formula, space group, method, ρλ along the worst axis [×10⁻¹⁶ Ω m²]
tetragonal Mg5Hf3, P4/mmm, r²SCAN, 19.5